{"compound": "Pt", "space_group": "Fm-3m", "system": "interstitial S, another low site, S next to 6 Pt, 1.97 Å from the nearest ideal Pt site", "method": "r2SCAN meta-GGA", "remark": "run without spin, though r2SCAN would give the crystal moments", "shortest S-Pt distance [Å]": 2.20}
{"compound": "clean In0.5Ga0.5As(110) surface", "system": "Cl atom (bonded to In of the surface) of reacted HCl (split into Cl (on In) and H (on As)), adsorbed at a surface density of 0.69 × 10¹⁴ per cm²", "method": "r2SCAN ΔSCF on r2SCAN+rVV10 geometries", "remark": "not checked against measurements; the alloy is an ordered stand-in; other products may be lower", "core-level Cl 2p3/2 binding-energy shift (relative to Cl bonded to H in gaseous HCl) [eV]": -5.04, "initial-state part of the Cl 2p3/2 shift (relative to Cl bonded to H in gaseous HCl) [eV]": -1.72, "final-state (screening) part of the Cl 2p3/2 shift (relative to Cl bonded to H in gaseous HCl) [eV]": -3.32}